Computed values

Task: estimate the HSE06-D3//r²SCAN+rVV10 result for SiH4 adsorbed on Si(111)-(1×1)-H with monolayer H termination of the top Si atoms (non-dissociative adsorption, θ = 0.87 nm⁻²) (remark: not checked against measurements).
Answer: adsorption energy (negative if bound) -0.21 eV

Task: estimate the HSE06 result for complex of one oxygen vacancy and 2 hydrogen atoms near the a-HfO2/a-InGa3Zn2O8 interface (a-InGa3Zn2O8 side of interface 1, d = 1.4 Å) (remark: one site in one model; the passivant doesn't stay bonded at the defect).
Answer: net spin moment (charge state +4) 0.00 μB

Q: What does HSE06 ΔSCF on r²SCAN+rVV10 geometries give for HfO2(-111) (monoclinic, fluorinated, F coverage 18.3 nm⁻²) (remark: its lab check passed, but had no case like this; the surface is metastable, as it has a lower form; its calibration, in a metal, may not carry over)?
A: The core-level Hf 4f7/2 binding energy (interior line, about 5 Å deep, from the vacuum level, calibrated to one measured line) is 23.90 eV.

Task: estimate the r²SCAN result for Ag on Ir's site at the coherent twin boundary on (111) in Ir (Fm-3m).
Answer: Bader charge of Ag (on the site nearest the fault plane) 0.19 e, distance from Ag to its nearest atom (on the site nearest the fault plane) 2.757 Å, Bader charge of Ag (far from the fault) 0.20 e, distance from Ag to its nearest atom (far from the fault) 2.754 Å and relaxation volume (far from the fault) 2.3 Å³

Q: What does PBE0-D3(BJ)//ωB97X-D3(BJ) give for the SiF(SH)⁻ + F dissociation channel of electron attachment to an isolated SiF2(SH) molecule (remark: not checked against measurements)?
A: The thermochemical threshold energy at 0 K is 3.90 eV.

Task: estimate the LDA result for antipolar orthorhombic (Pbca) HfO2 doped with 6.25 cat.% Al, charge-compensated by oxygen vacancies on 1.56% of the O sites (fully relaxed, single Hf30Al2O63 SQS) (remark: not checked against measurements).
Answer: energy relative to the polar Pca21 phase -3.2 meV per formula unit

Task: estimate the ωB97X-D3(BJ) result for an intermediate of the gas-phase silylation Ir(acac)(CO)2 + SiHCl3 → Ir(SiCl3)(CO)2 + Hacac (singlet, whose only reacting bonds are the old Ir-O and the new Ir-Si; Hacac: acetylacetone (enol), acac: acetylacetonate).
Answer: H-O distance (bond that the reaction forms) 2.56 Å and H-O Mayer bond order (bond that the reaction forms) 0.00

Task: estimate the transition-state theory on r²SCAN+rVV10 result for MoCl5 adsorbed on a full inhibitor layer of HCOOH (bound by HCOOH + OH* → CHO2* + H2O; 4.1 per nm²), less one molecule per cell, on a-SiO2 (4.1 OH/nm²) (in-plane cell area 1.45 nm²) (remark: not checked against measurements; one patch of a glass that a learned potential made; the slab has a lower form; with estimated vibrations).
Answer: Arrhenius activation energy of molecular desorption (400 °C) 0.97 eV, log10 of the prefactor of molecular desorption in s⁻¹ (400 °C) 18.1, log10 of the rate constant of molecular desorption in s⁻¹ (250 °C) 8.7, log10 of the rate constant of molecular desorption in s⁻¹ (400 °C) 10.8 and log10 of the rate constant of molecular desorption in s⁻¹ (550 °C) 12.1

Q: What does RPBE//rev-vdW-DF2 give for the loss of one ligand from Al(CH3CH(CH2)CH3)3* to form Al(CH3CH(CH2)CH3)2* and CH3CH(CH2)CH3* on aluminum/iridium-terminated IrAl(110) (remark: no saddle, as the path falls straight to the products; the top lies below the separated reactants or products)?
A: The energy of the proposed path's top relative to the gas-phase reactant is 0.19 eV.

Q: What does LAK on r²SCAN geometries give for heavily Mg-doped GaN (P6₃mc) at a doping level of 9.2×10²⁰ cm⁻³ (2.08% of Ga replaced) (regularly spaced neutral dopants, constrained to the pristine r2SCAN cell, no SO coupling) (remark: the same calculation in HSE06 missed its lab check)?
A: The optical effective mass along c (undoped host with as many holes in rigid bands) is 1.50 m_e and the optical effective mass perpendicular to c (undoped host with as many holes in rigid bands) is 1.46 m_e.

Task: estimate the r²SCAN+rVV10 result for La-substituted m-phase Hf0.5Zr0.5O2 (P21/c) with a La cation fraction of 6.25% and a compensating O-vacancy fraction of 1.56% (film constrained in plane to the (001) net of the polar phase, biaxially strained by +2%, own lowest-energy orientation, alloy modeled by one Hf15Zr15La2O63 SQS) (remark: not checked against measurements).
Answer: mean static permittivity (at fixed strain) 19.8, static permittivity normal to the film (at fixed strain, with its long axis in the film's plane and its twofold axis in the film's plane) 23.0, mean optical permittivity 4.68, lowest principal static permittivity (at fixed strain) 16.7, middle principal static permittivity (at fixed strain) 19.6 and highest principal static permittivity (at fixed strain) 23.1

Task: estimate the rev-vdW-DF2//r²SCAN+rVV10 result for the reaction HfCp(OMe)3 → Hf(C5H5)(OMe)2* + OMe* (HfCp(OMe)3 = (cyclopentadienyl)trimethoxohafnium) on bare W(110) (1.13 nm² cell) (remark: r2SCAN+rVV10 missed its lab check on barriers).
Answer: activation barrier (from the adsorbed state) 0.53 eV and transition-state energy (relative to the separated reactants) -2.77 eV

Task: estimate the r²SCAN result for a Ge-centred dangling bond with Si₂Ge back-bonds near the SiO2/Si0.75Ge0.25(001) interface with Si0.75Ge0.25 at its own relaxed lattice constant (0.9 Å into the Si0.75Ge0.25 from interface 1, total charge +1, reaction: Ge-H + H on an anion → bare Ge + H2) (remark: one path at one site in one model; the reactants have a lower arrangement; only H's modes are counted; the same calculation in HSE06 missed its lab check).
Answer: zero-point correction to the forward barrier (with hydrogen) -0.122 eV, zero-point correction to the forward barrier (with deuterium) -0.086 eV, zero-point correction to the reverse barrier (with hydrogen) 0.006 eV, zero-point correction to the reverse barrier (with deuterium) 0.004 eV, zero-point correction to the reaction energy (with hydrogen) -0.127 eV and zero-point correction to the reaction energy (with deuterium) -0.090 eV

Task: estimate the transition-state theory on rev-vdW-DF2//r²SCAN+rVV10 result for the reaction Hf(NMe2)4 → C8H23HfN4* + H* (by C-H scission; Hf(NMe2)4 = tetrakis(dimethylamido)hafnium) at a full inhibitor layer of butanethiol (bound by BuSH → C4H9S* + ½ H2; 5.4 per nm²) on clean platinum (111) surface (1.67 nm² supercell, gas pressure 10 Pa) (remark: not checked against measurements; a higher saddle may lie on the way; a product has no bond to the surface, and might desorb; a surface atom is drawn up, over an unknown barrier; an unconfirmed saddle; with estimated vibrations).
Answer: log10 of the reverse rate constant in s⁻¹ (250 °C) 5.9

Q: What does HSE06 on r²SCAN geometries give for an extra Ba atom in hydrogenated amorphous silicon nitride (SiN:H) with 20% H (Fermi level at mid-gap) (remark: not checked against measurements; the glass is a bond-switching model; no lower charge was tried)?
A: The most stable charge state is 0.00 e.

Q: What does HSE06 on r²SCAN geometries give for an O atom (neighbours Ga at 1.85 Å (which has 3 O), Ga at 1.88 Å (4 O), In at 2.27 Å (5 O); 2.92 Å from the defect) at an O vacancy (charge +1; the missing O was bonded to 2 Ga and 1 Zn; nearest metals Ga at 1.7 Å, Ga at 1.9 Å, Zn at 2.3 Å, Ga at 3.6 Å and In at 3.8 Å) in low-density non-crystalline InGaZnO4 (mass density 4.75 g/cm³) (remark: not checked against measurements; a learned potential made the glass; this form is never the stable one in HSE06)?
A: The isotropic ¹⁷O hyperfine coupling is -46.2 MHz, the principal ¹⁷O hyperfine value (smallest in size) is -35.9 MHz, the principal ¹⁷O hyperfine value (middle in size) is -36.1 MHz and the principal ¹⁷O hyperfine value (largest in size) is -66.7 MHz.

Task: estimate the PBEsol + non-self-consistent spin-orbit coupling on rescaled r²SCAN geometries result for a freestanding 1.58-nm-diameter nanowire oriented along the [2-1-10] direction of MoP (P-6m2) (44-atom Mo22P22 repeat unit) (remark: functionals differ widely on its moments).
Answer: density of states at the Fermi level 0.624 states/(eV atom)

Task: estimate the r²SCAN+rVV10 result for a HfO2(100) thin-film capacitor (tetragonal P42/nmc phase, W(110) electrodes, short-circuited) (8 cation planes thick, clamped to the polar phase's lattice, pseudocubic indices, fourfold axis in the plane along the polar phase's long axis, bcc W strained to fit the film, abrupt single-domain model, planes counted from an interface, mean of both sides) (remark: not checked against measurements).
Answer: mean cation Bader charge in cation plane 1 2.36 e, mean cation Bader charge in cation plane 2 2.65 e, mean cation Bader charge in cation plane 3 2.66 e and mean cation Bader charge in cation plane 4 2.66 e

Q: What does r²SCAN ΔSCF on r²SCAN+rVV10 geometries give for a surface Rh atom (bonded to 9 Rh, and to Cl of the adsorbate; level with the adsorbate-free surface's top heavy atom; one of 3 alike) beside the adsorbed product of the step MoO2Cl2 → MoO2Cl* + Cl* on adsorbate-free Rh(111) (adsorbed at an areal density of 1.01/nm²) (remark: its lab check passed, but had no case like this; the product may have lower forms)?
A: The core-level Rh 3d5/2 binding energy (from the Fermi level, calibrated to one measured line) is 306.88 eV, the core-level Rh 3d5/2 binding-energy shift (relative to the substrate's own line) is -0.34 eV, the initial-state part of the Rh 3d5/2 shift (relative to the substrate's own line) is -0.40 eV and the final-state (screening) part of the Rh 3d5/2 shift (relative to the substrate's own line) is 0.06 eV.

Q: What does LAK give for AlB2-type VB2 (P6/mmm) (r2SCAN lattice parameters and atomic positions)?
A: The product ρλ of resistivity and mean free path (constant mean free path, along a) is 7.87 ×10⁻¹⁶ Ω m², the product ρλ of resistivity and mean free path (constant mean free path, along c) is 6.11 ×10⁻¹⁶ Ω m² and the product ρλ of resistivity and mean free path (constant mean free path, from the conductivity's mean over directions) is 7.18 ×10⁻¹⁶ Ω m².

Q: What does r²SCAN+rVV10 give for Gd-doped anatase TiO2 with 2 Gd substituting for Ti and 1 oxygen vacancy per 16 formula units (lowest-energy configuration found, zero stress, space group P1) (remark: not checked against measurements; the anatase cell is probably only metastable)?
A: The mean bond length of Gd is 2.246 Å, the shortest bond of Gd is 2.120 Å, the effective coordination number of Gd is 5.7, the largest displacement of Gd from its ideal site is 0.10 Å, the mean bond length of Ti is 1.928 Å and the shortest bond of Ti is 1.738 Å.

Q: What does r²SCAN+rVV10 give for calcium and tantalum co-doped zinc blende AlN, 33.3 at.% Ca and 16.7 at.% Ta on the cation sublattice (fully relaxed, single Al24Ca16Ta8N48 SQS) (remark: not checked against measurements)?
A: The lattice constant a is 4.722 Å.

Q: What does rev-vdW-DF2 give for NiCp(NO) adsorbed on Ni/Si-terminated NiSi(010) (axes b < a < c) (remark: this method missed its lab check)?
A: The adsorption energy (negative if bound) is -2.83 eV and the formation energy (against Ni(s), CH4(g), NH3(g), H2O(g) and H2(g)) is 6.36 eV.

Task: estimate the r²SCAN+rVV10//rev-vdW-DF2 result for the CCCCC* fragmentation step giving CCC* + C2* on an Ru(10-15) slab (remark: not checked against measurements).
Answer: reaction energy (each species adsorbed separately) -0.93 eV

Q: What does optB88-vdW//rev-vdW-DF2 give for the reaction B2* → 2 B* on Si-terminated MnP-type RhSi(011) (axes b < a < c) (remark: the same calculation in rev-vdW-DF2 missed its lab check; the saddle has no imaginary mode on a rigid slab)?
A: The activation barrier from the adsorbed reactant is 1.31 eV.

Task: estimate the r²SCAN result for an O atom (bonded to 1 In and 3 Zn; 2.58 Å from the defect) at an O vacancy holding one H (charge -1; as H on metal; the missing O was bonded to 2 In and 2 Zn; nearest metals Zn at 1.6 Å, In at 1.9 Å, Zn at 2.3 Å, In at 2.8 Å and Zn at 3.5 Å) in amorphous In-Ga-Zn oxide (In:Ga:Zn = 1:1:2) (remark: not checked against measurements; a learned potential made the glass; metals trap two of the electrons, and in HSE06 such forms are almost never as stable as charge +1; without the cell's charged background, about 0.2 eV higher per unit of positive charge; with the core hole its sign may differ).
Answer: initial-state O 1s binding-energy shift (relative to its element's mean in the defect-free film) 0.52 eV and initial-state O 1s binding-energy shift (relative to the same atom without the defect) 0.08 eV

Q: What does optB88-vdW//rev-vdW-DF2 give for the conversion of adsorbed Ti(N(CH3)2)2Cl2 and AlCl3 species into adsorbed Ti(N(CH3)2)2Cl and AlCl4 species on Al3Ti(110) with Al termination (remark: the same calculation in rev-vdW-DF2 missed its lab check; further bonds break past the saddle)?
A: The activation barrier from the separately adsorbed reactants is 0.72 eV.

Task: estimate the HSE06 at r²SCAN's lattice result for Na on Zn's site next to interstitial H in zinc-blende ZnS (F-43m) (charge 0, C3v symmetry, local vibrational mode: the 2nd highest of 8, a bend or wag of H across its bond to S, 2-fold degenerate).
Answer: harmonic wavenumber (64-site cell, one k-point) 517 cm-1

Q: What does optB88-vdW//rev-vdW-DF2 give for the reaction AlH(Me-amd)* → Al(Me-amd)* + H* on Al/Rh-terminated RhAl(110) (Me-amd: N,N'-dimethylacetamidinate) (remark: the same calculation in rev-vdW-DF2 missed its lab check)?
A: The activation barrier from the adsorbed reactant is 0.07 eV.

Q: What does PBE0-D3(BJ)//ωB97X-D3(BJ) give for the reactant complex of the gas-phase abstraction Ru(cymene)(tmm) + H → Ru(cyclo[C(CH(CH2)(CH3))CHCHC(CH3)CHCH])(tmm) + H2 (doublet; cymene: p-cymene, tmm: trimethylenemethane) (remark: not checked against measurements)?
A: The enthalpy at 298 K relative to the separated reactants is -1.3 kJ/mol.

Task: estimate the r²SCAN+rVV10 result for the band of the bend of NH bonded to two Si (mixed with the wag of NH2 bonded to Si; torsion of NH2 bonded to Si; the 3rd highest in wavenumber of 3 such; one mode per cell) at the reacting site after the step Mo(CO)6 → Mo(CO)5* + CO on β-Si3N4(0001) surface terminated with 6.0 NH2 and 6.0 NH per nm² (1.5 nm² per periodic cell) (remark: such values missed their lab check in r2SCAN+rVV10; the product may have lower forms).
Answer: harmonic wavenumber 715 cm-1 and harmonic wavenumber with D in place of H 508 cm-1

Task: estimate the r²SCAN-D4//PBE0-D3(BJ) result for the gas-phase reaction CHF3 → CHF2 + F.
Answer: bond dissociation enthalpy at 298 K 513.7 kJ/mol